DFT results

| Compound | Space group | Functional | Result |
|---|---|---|---|
| tetragonal Sr2CuRhO6 | I4/m | DFT-r2SCAN | unsigned quadrupole coupling constant (QCC) of Cu 24.7 MHz; frequency of the uppermost Cu NQR line 12.3 MHz; Vzz(Rh) 5.30 ×10²¹ V/m²; rhodium electric field gradient (EFG) asymmetry parameter 0.00 |
| hexagonal ZrNiZn | P-62m | DFT-r2SCAN | unsigned quadrupole coupling constant (QCC) of Zn 2.62 MHz; frequency of the uppermost Zn NQR line 0.719 MHz |
| tetragonal HfCoRh2 | P4/mmm | DFT-r2SCAN | unsigned quadrupole coupling constant (QCC) of Co 65.6 MHz; frequency of the uppermost Co NQR line 14.0 MHz; Vzz(Rh) -7.59 ×10²¹ V/m²; rhodium electric field gradient (EFG) asymmetry parameter 0.52 |
| trigonal Li2Ta2O3F6 | P3121 | DFT-r2SCAN | unsigned quadrupole coupling constant (QCC) of Ta 327 MHz; frequency of the uppermost Ta NQR line 68.4 MHz |
| hexagonal LiN3·H2O | P63/mcm | DFT-r2SCAN | unsigned quadrupole coupling constant (QCC) of H 0.254 MHz; frequency of the uppermost H NQR line 0.199 MHz |
| orthorhombic Ag5Zn2Al | Pbam | DFT-r2SCAN | unsigned quadrupole coupling constant (QCC) of Al 1.71 MHz; frequency of the uppermost Al NQR line 0.500 MHz |
| rhombohedral SrAu9In2 | R-3m | DFT-r2SCAN | unsigned quadrupole coupling constant (QCC) of In 16.5 MHz; frequency of the uppermost In NQR line 2.74 MHz |
| orthorhombic Ba2NiH6 | Cmce | DFT-r2SCAN | unsigned quadrupole coupling constant (QCC) of Ni 7.30 MHz; frequency of the uppermost Ni NQR line 3.80 MHz |